Calculated properties

When Hf2LaO7Sc (C2) (+1.6% strain along the [010] axis, no transverse cell relaxation) is calculated with DFT-PBEsol, the ⟨dNN⟩ is 2.011 Å, the minimum distance from O to its nearest neighbors is 1.956 Å and the longest O bond length in the first coordination shell is 2.285 Å.